We ran DFT-r2SCAN on Ti2SrO5 in C2 and found that its Sr RMS displacement per axis at 298 K is 0.105 Å, its Ti RMS displacement per axis at 298 K is 0.068 Å and its O RMS displacement per axis at 298 K is 0.092 Å.

We ran DFT-r2SCAN on ZnIrNi2 in Pmm2 and found that its electric field gradient V_zz at Ir is -0.98 ×10²¹ V/m², its η_Q(Ir) is 0.18, its modulus of the iridium nuclear quadrupole coupling e²Qq/h is 19.4 MHz and its highest Ir NQR frequency is 9.72 MHz.

We ran DFT-HSE06 on Ta on Mo's site next to interstitial H in 2H-MoS2 in P63/mmc (remark: shallow levels aren't counted) and found that its most favorable charge state for all E_F from VBM to CBM is 0 e.

When MoHoO4Br in P-1 is calculated with DFT-r2SCAN, the hole polaron coupling constant (Froehlich alpha) is 7.27.

We ran r2SCAN + spin-orbit coupling on ordoñezite (ZnSb2O6) and found that its intrinsic Seebeck coefficient along the a axis at 900 K is -559 uV/K and its undoped c-axis Seebeck coefficient at 900 K is -885 uV/K.

We ran DFT-r2SCAN on IrBaTl2O6 in Pmn21 and found that its electric field gradient V_zz at Ir is -19.6 ×10²¹ V/m², its η_Q(Ir) is 0.18, its modulus of the iridium nuclear quadrupole coupling e²Qq/h is 387 MHz and its highest Ir NQR frequency is 195 MHz.

We ran r2SCAN with HSE06 band edges on interstitial O in BaSiO3 in R-3m (in the growth that favours it most) (remark: further charges may be stable) and found that its defect formation energy with E_F halfway between the VBM and CBM is 1.21 eV.

We ran r2SCAN+U on EuAsO2Br in P21/m and found that its Curie point T_c is 3.8 K, its magnetic ordering temperature in the mean-field approximation is 6.3 K, its paramagnetic Curie–Weiss temperature is 6.3 K, its spin wave (SW) bandwidth W_SW is 0.74 meV, its spin wave stiffness parameter D_sw is 1.3 meV Å² and its exchange stiffness A is 0.04 pJ/m.

We ran r2SCAN + spin-orbit coupling on KY2MnO5 in Immm and found that its orbital moment per Mn atom (M ∥ c) is -0.014 μ_B.

When SnPuCuS3 in P21/m is calculated with DFT-r2SCAN, the distance to the convex hull is 48 meV atom⁻¹.

When the 197Au Mössbauer parameters of AuNiMn4N2 in P-6m2 is calculated with DFT-r2SCAN, the Mössbauer quadrupole splitting of gold is 0.62 mm/s, the electric field gradient V_zz at Au is 5.29 ×10²¹ V/m² and the η_Q(Au) is 0.79.

When the Sr self-interstitial (Sr_i) in Sr2BaO3 in Immm (growth conditions giving the lowest defect formation energy) is calculated with r2SCAN with HSE06 band edges (remark: further charges may be stable), the defect formation energy with E_F halfway between the VBM and CBM is 2.77 eV.

When I4/mmm Bi2O2Te(112) on P63mc InN(10-10) is calculated with r2SCAN+rVV10 with HSE06 band edges, the conduction band offset E_c(Bi2O2Te) − E_c(InN) is 0.65 eV.

When Y2Co in C2/m is calculated with DFT-r2SCAN, the spin wave (SW) bandwidth W_SW is 391 meV, the highest magnon speed is 66 km/s and the magnon velocity (minimum) is 49 km/s.

We ran r2SCAN+rVV10 with HSE06 band edges on a hexagonal Cd (0001)/eulytite-type Bi4Ge3O12 (100) stack (remark: this method failed a lab check: a barrier's change between two metals on one substrate) and found that its barrier height Φ_Bn is 1.25 eV.

We ran DFT-r2SCAN on TiMgBi2O6 in R3 and found that its Bi c-axis RMS displacement at 298 K is 0.076 Å, its u_rms of Bi perpendicular to c at 298 K is 0.092 Å, its Mg c-axis RMS displacement at 298 K is 0.079 Å, its u_rms of Mg perpendicular to c at 298 K is 0.079 Å, its Ti c-axis RMS displacement at 298 K is 0.071 Å and its u_rms of Ti perpendicular to c at 298 K is 0.076 Å.